DFT results

* silicon-rich hydrogenated amorphous silicon nitride (SiN:H) with 13% H (modelled as Si52N56H16), reaction Si-H + HCl → Si-Cl + H2 of one molecule with one Si-H bond, at one 1.48 Å bond picked as typical, with the attacked Si bonded to 1 H, 2 N and 1 Si, and the leaving H to 1 Si, with the molecule beside it, before it reacts: r2SCAN+rVV10 (remark: the glass is a bond-switching model) Bader charge on Si at the site of attack 2.06 e, QTAIM charge of the leaving H atom -0.65 e, Bader charge on the Cl atom of the molecule -0.39 e, Bader effective charge of the H atom that undergoes transfer 0.33 e
* zincblende GaP in F-43m, O–vacancy complex (O_P–v_Ga), charge 0, spin 1, about C3v symmetry, nucleus: O with 3 Ga at 1.99 Å, part of the defect, 4.25 Å from the atom with the most spin: hybrid DFT (HSE06) isotropic hyperfine parameter a for ¹⁷O 0.85 MHz, anisotropic part b of the ¹⁷O hyperfine interaction (A∥ = a_iso + 2b) 0.01 MHz, electric quadrupole interaction constant eQV_zz/h of O-17 7.42 MHz, η_EFG 0.00, net unpaired spin inside the atomic Voronoi polyhedron 0.002 electrons, p-orbital spin population in the atom's PAW sphere 0.001 electrons
* Si in Fd-3m, interstitial Ca at the perfect screw dislocation, Burgers vector 1/2⟨110⟩, line along ⟨110⟩, core structure: glide set, reconstructed with a double period, one defect per 15.4 Å of line: DFT (r2SCAN) nearest-neighbor distance of Ca in bulk, q = +2 2.58 angstrom, net charge on the calcium atom from Löwdin population analysis, for the bulk defect with total charge +2 1.78 e
* (0001) face of hexagonal-phase La2O3 after hydroxylation, with OH at an areal density of 10.0 nm⁻², surface O atom (bonded to 2 La, and to Ta of the adsorbate; 0.1 Å below the adsorbate-free surface's top heavy atom) beside the adsorbed product of the step O-H* + Ta(NtBu)(NEt2)3 → O-Ta(NtBu)(NEt2)2* + HNEt2, adsorbate coverage of 0.83 per nm²: r2SCAN ΔSCF on r2SCAN+rVV10 geometries (remark: its lab check passed, but had no case like this; one of several forms of this termination; the surface is metastable, as it has a lower form; the product may have lower forms; a little less sure, as it converged slowly) O 1s BE (vs. E_vac of the adsorbate-free surface, one-point calibration to experiment) 532.77 eV